First-principles data

Q: What does GGA-PBEsol give for CaAg2Se2 (P-3m1)?
A: The Debye temperature ΘD from the average sound velocity is 234.2 K.

Task: estimate the r²SCAN result for Y5Sc3As4P4 (C2/m).
Answer: Debye temperature ΘD from the average sound velocity 422.7 K

Task: estimate the r²SCAN result for CuAg3Al3 (R3).
Answer: Debye temperature ΘD from the average sound velocity 290.4 K

Task: estimate the r²SCAN result for Sc2BiS (C2/m).
Answer: Debye temperature ΘD from the average sound velocity 328.0 K

Q: What does SevenNet-l3i5 (machine-learned potential) give for NaLiBa2Nb4O12 (I4/mmm)?
A: The Debye temperature ΘD from the average sound velocity is 542.8 K.

Q: What does EAM (force field) give for Co5Ni4Ag3 (Cm)?
A: The Debye temperature ΘD from the average sound velocity is 288.6 K.

Q: What does GGA-PBEsol give for Ta2RhCo (Pmmm)?
A: The Debye temperature ΘD from the average sound velocity is 263.1 K.

Q: What does WC give for BaCaY4O8 (F-43m)?
A: The Debye temperature ΘD from the average sound velocity is 384.9 K.

Q: What does GGA-PBEsol give for K4InBr5 (I4/m)?
A: The Debye temperature ΘD from the average sound velocity is 157.9 K.

Task: estimate the GGA-PBEsol result for Sr2InSn (P21/m).
Answer: Debye temperature ΘD from the average sound velocity 213.9 K

Task: estimate the PET-MAD-S 1.6+D3(BJ) (machine-learned potential) result for Fr3KCl4 (Cmmm).
Answer: Debye temperature ΘD from the average sound velocity 94.29 K

Task: estimate the GGA-PBEsol result for SrMgZn2 (R-3m).
Answer: Debye temperature ΘD from the average sound velocity 233.8 K

Q: What does GGA-PBEsol give for TiSiNbGe3 (C2)?
A: The Debye temperature ΘD from the average sound velocity is 518.8 K.

Q: What does PET-OMat-S (machine-learned potential) give for Sn4Ge4SeSTe6 (Pm)?
A: The Debye temperature ΘD from the average sound velocity is 177.4 K.

Task: estimate the r²SCAN result for BaHfAs2 (C2/m).
Answer: Debye temperature ΘD from the average sound velocity 270.9 K

Task: estimate the GGA-PBEsol result for CoCuInBi (Pmc2_1).
Answer: Debye temperature ΘD from the average sound velocity 206.4 K